Calculated properties

compound & symmetry & system & functional & remark & result \\
\hline
Pd9PtAl4 & P1, triclinic & pair in the far arrangement & SOGGA & - & density of states within about 0.4 eV of the Fermi level 0.386 states/eV per atom \\
InAl2P2Sb & Cm, monoclinic & - & DFT (PBEsol) & - & bulk modulus 68 GPa \\
Ba3Pd2Ge4 & C2/m & (110) surface, 7.9 Å film & DFT (r2SCAN) & - & mean distance to the nearest neighbour 2.697 Å; distance between the film's outermost nuclei 6.711 Å; shortest distance between two atoms 2.408 Å \\
MnFe3Co(0 1 0) surface & Imm2, orthorhombic & 3.5-Å-thick slab & PBEsol+DMFT & - & largest lasting moment of a d shell in the paramagnet 3.477 μB; largest instantaneous moment of a d shell 3.639 μB \\
BaTiAs2O8 & P-3 & neutral As vacancy, 36-atom cell, from the pure elements & r²SCAN+D3(BJ) & - & formation energy 7.9 eV \\
Ba3PdPt2Mn3Ga3 & Cm & - & HSE12s & - & magnetic moment 1.1 μB per atom \\
Mg3Cd4S6Se & Cm, monoclinic & substitutional Ga on the Cd site (site 1 of 4), 1 out of 8 & hybrid DFT (HSE06) & - & substitution energy 1.3 eV \\
Mg4LaIr2 & P42/mnm & (100) surface, 12.6 Å film & DFT (r2SCAN) & - & mean distance to the nearest neighbour 2.691 Å; distance between the film's outermost nuclei 11.45 Å; shortest distance between two atoms 2.559 Å \\
Ca2Mg2SiGe & Imma & - & evGW0@r²SCAN & doubtful & calculated band gap 0.6 eV \\
ordered Sn0.5Ge0.25Si0.25 & Ama2, orthorhombic & - & PET-OMat-S (machine-learned potential) & - & elastic Debye temperature 249.9 K \\
V6CrMo4In & Imm2, orthorhombic & - & SevenNet-l3i5 (machine-learned potential) & - & bulk modulus 227 GPa \\
CaAu4Al8Si & P4mm, tetragonal & neutral Au monovacancy (site 1 of 4), 28 atoms per supercell, pure elements as reference & r²SCAN+rVV10 & - & formation energy 3.0 eV \\
SrZn3Sb3 & R-3, rhombohedral & neutral antisite Zn on the Sb sublattice, 28-atom host supercell & HSE12s & - & density of states within about 0.4 eV of the Fermi level 0.190 states/eV per atom \\
CdI3 & C2, monoclinic & - & hybrid DFT (HSE06) & - & calculated widest gap near the Fermi level 2.831 eV; calculated gap between filled and empty levels 2.831 eV \\
Be3CuSe2Te2 & C2 & - & DFT (r2SCAN) & - & mean distance from Be to its 4 nearest neighbours 2.347 Å; mean distance from Cu to its 4 nearest neighbours 2.462 Å \\
ordered Cd0.25Zn0.75Se0.25Te0.75 & R3m, rhombohedral & substitutional In on the Cd site, 1 out of 4 & DFT (r2SCAN) & - & lattice constant a 4.344 Å; lattice constant c 42.59 Å; mean distance from the doped site to its 4 nearest neighbours 2.789 Å; change in volume per atom 1.286 % \\